Computed values

α-quartz SiO2(0001) with a geminal silanol density of 9.7 nm⁻², C atom (in C12H31N4W; bonded to 3 H and N; C-N 1.45 Å; one of 2 alike) of reacted W(NtBu)2(NMe2)2 (turned into C12H31N4W (with H from the slab, on O)), coverage = 0.70/nm2 / r2SCAN ΔSCF on r2SCAN+rVV10 geometries (remark: not checked against measurements; other products may be lower) / core-level C 1s binding-energy shift (relative to C bonded to 3 H and N in gaseous W(NtBu)2(NMe2)2) -0.29 eV / initial-state part of the C 1s shift (relative to C bonded to 3 H and N in gaseous W(NtBu)2(NMe2)2) 0.35 eV / final-state (screening) part of the C 1s shift (relative to C bonded to 3 H and N in gaseous W(NtBu)2(NMe2)2) -0.64 eV